| compound | symmetry | system | theory | remark | result |
|---|---|---|---|---|---|
| reaction IrCp(CO)2(g) + 23/4 O2(g) → Ir(s) + 5 CO2(g) + 2 CO(g) + H2(g) + 3/2 H2O(g) | - | - | RPBE//rev-vdW-DF2 | this method missed its lab check, putting depositions too far uphill | electronic reaction energy -22.32 eV; reaction free energy with each gas at 1 bar (200 °C) -24.01 eV; reaction free energy with each gas at 1 bar (300 °C) -24.35 eV; reaction free energy with each gas at 1 bar (400 °C) -24.68 eV |
| MoO₂Br₂ adsorbed on the Mo(110) surface precovered with 23.2 × 10^14 B atoms/cm² | - | A = 1.12 nm² | r2SCAN+rVV10//rev-vdW-DF2 | the same calculation in rev-vdW-DF2 missed its lab check on clean surfaces | adsorption energy (negative if bound) -0.58 eV |
| gaseous RuCl(CO)3 | - | name: tricarbonylchlororuthenium | ωB97M-V without VV10//ωB97X-D3(BJ) | not checked against measurements | mean static electronic polarizability 14.4 Å³ |
| gas-phase electron-impact dissociative ionization PtH + e⁻ → Pt⁺ + H + 2e⁻ | - | - | ωB97M-V//ωB97X-D3(BJ) | not checked against measurements | thermochemical threshold energy at 0 K 12.09 eV |
| m-HfO₂ | - | nearest-neighbor N_O–C_O pair, charge +2, at a 3-fold site of O, C1 symmetry, atom: the defect's C, with 1 N and 2 Hf as neighbours | r²SCAN | - | on-site force constant (stiffest axis, with all other atoms held) 72.8 eV/Å²; on-site force constant (middle axis, with all other atoms held) 12.2 eV/Å²; on-site force constant (softest axis, with all other atoms held) 6.00 eV/Å² |
| V-substituted 2H-MoSe₂ (P63/mmc, 12.5% of the Mo sublattice, 2.0×10²¹ dopants/cm³) | - | layered bulk crystal, periodic neutral dopants, pristine r2SCAN+rVV10 cell, no SOC | LAK on r2SCAN+rVV10 geometries | not checked against measurements | shift of the valence band edge on doping (aligned at the host's cores) 0.220 eV; spectral weight kept by the valence band edge 85 %; share of the valence band edge on V 20 %; spin splitting of the valence band edge (minority minus majority) 0.180 eV; shift of the conduction band edge on doping (aligned at the host's cores) 0.090 eV; spectral weight kept by the conduction band edge 97 % |
| single interstitial Ru atom in a-Zr₂Al₂O₇ | - | charge state q = -1, electron chemical potential at midgap, average over the cells' most stable sites | PBEsol on r2SCAN geometries | not checked against measurements; a learned potential made the glass | solution energy (against bulk Ru) 4.84 eV; solution energy (against a free Ru atom) -2.92 eV |
| underdense amorphous InGaZnO₄ of density 5.53 g/cm³ | - | O atom (neighbours Ga at 1.85 Å (which has 4 O), Ga at 1.86 Å (3 O), In at 2.22 Å (5 O); 3.1 Å from the defect) at an O vacancy (charge +1; the missing O was bonded to 2 In and 1 Ga; nearest metals Ga at 1.8 Å, In at 2.4 Å, In at 3.0 Å, Zn at 3.1 Å and In at 3.4 Å) | HSE06 on r2SCAN geometries | not checked against measurements; a learned potential made the glass; it may ionize in a larger cell; this form is never the stable one in HSE06 | isotropic ¹⁷O hyperfine coupling -81.6 MHz; principal ¹⁷O hyperfine value (smallest in size) -75.1 MHz; principal ¹⁷O hyperfine value (middle in size) -75.3 MHz; principal ¹⁷O hyperfine value (largest in size) -94.5 MHz |
| tetragonal BaTiO₃ | - | Mo_Ba | r2SCAN with HSE06 band edges | the perfect host is probably unstable at 0 K; less sure for a partly filled d or f shell; a charge may not be stable; the host's gap is unsure | transition level above valence band (+4/+3) 1.91 eV; transition level below conduction band (+4/+3) 1.40 eV; transition level above valence band (+3/+2) 2.00 eV; transition level below conduction band (+3/+2) 1.31 eV |
| Al2O3 on Al0.25Ga0.75N(0001) | - | Al atom (bonded to 2 O at 1.78 to 1.87 Å and 2 N at 1.79 to 1.85 Å; 1.7 Å from the defect's centre; 0.7 Å into the amorphous Al2O3 from the interface at the N face (000-1) of Al0.25Ga0.75N) at an O vacancy (charge 0; 1.1 Å into the amorphous Al2O3 from the interface at the N face (000-1) of Al0.25Ga0.75N) in a stack | HSE06 ΔSCF | atoms' shifts narrowly missed their lab check; one small model of the interface; the glass has partly ordered; atoms move off their sites; the frozen core made Al's shifts 12% off in test molecules | core-level Al 2p binding-energy shift (relative to the same atom without the defect) -0.89 eV |
| gas-phase dissociation IrCp(CO)(OH2) → IrCp(CO) + H2O | - | - | r2SCAN-D4//ωB97X-D3(BJ) | not checked against measurements; a ground state's spin is unsure | bond dissociation energy at 0 K 0.76 eV |
| GaP | F4̄3m | (111) coherent twin boundary, rotation-type twin | HSE06 on r2SCAN geometries | - | step in an electron's potential energy across the fault (going towards the cation face) 0.000 eV |
| organosilicate glass (SiCOH) with one methyl group to three Si (modelled as Si30C10O55H30) | - | one Kr atom, at one cell's lowest site, centred 2.62 Å from the nearest atom of the undisturbed glass, closest contact Kr to H 2.92 Å, at rest | r2SCAN+rVV10 | the glass is a bond-switching model | Bader charge of Kr 0.01 e; largest displacement of an atom of the glass 0.37 Å; strain energy of the glass 0.01 eV |
| reaction Al(CH3CH(CH2)CH3)* → Al* + CH3CH(CH2)CH3* on Al-terminated θ-CuAl2(001) | - | - | harmonic transition-state theory on r2SCAN+rVV10//rev-vdW-DF2 | the same calculation in rev-vdW-DF2 missed its lab check on barriers; the saddle has no imaginary mode on a rigid slab | log10 of the forward rate constant in s⁻¹ (200 °C) 7.4; log10 of the forward rate constant in s⁻¹ (300 °C) 8.2; log10 of the forward rate constant in s⁻¹ (400 °C) 8.8; log10 of the backward rate constant in s⁻¹ (300 °C, per site at unit coverages) 8.1 |
| amorphous In₂O₃ with an O vacancy | - | averaged over sites, EF = CBM, ½O₂ reference | r²SCAN | a learned potential made the glass; not checked against measurements; some of its traps are shallow in r2SCAN, and may ionise in a larger cell | formation energy (charge 0) 3.42 eV |
| α-PdCl2(110) | - | reaction Pd(PMe3)* + 2 Cl* → Pd vacancy + PdCl2(PMe3)(g) at a top Pd atom (originally bonded to 4 Cl), 1.55 nm² cell | rev-vdW-DF2//r2SCAN+rVV10 | not checked against measurements | desorption energy of the etch product 2.94 eV |